Computed values

We ran rev-vdW-DF2 on atomic O on Al(CH3)-precovered (3.3 nm⁻²) Al/Co-terminated CoAl(110) (simulation cell of 0.91 nm² in the surface plane) (remark: the program warned about an electronic state) and found that its shortest bond from adsorbate O to surface Al is 1.82 Å and its shortest bond from adsorbate O to surface Co is 1.96 Å.
When acetic acid adsorbed on AlN(0001), with three F for every four top Al atoms (coverage 1.00 per nm², intact) is calculated with r²SCAN+rVV10 (remark: the slab has an unscreened polarization field; a bond of the surface opens), the shortest bond from adsorbate O to surface Al is 1.87 Å, the shortest hydrogen bond (O-H···F, from the adsorbate's H to the acceptor) is 1.51 Å, the largest change in O-H bond length on adsorption is 0.068 Å, the largest change in C-C bond length on adsorption is -0.030 Å and the largest change in C-O bond length on adsorption is 0.026 Å.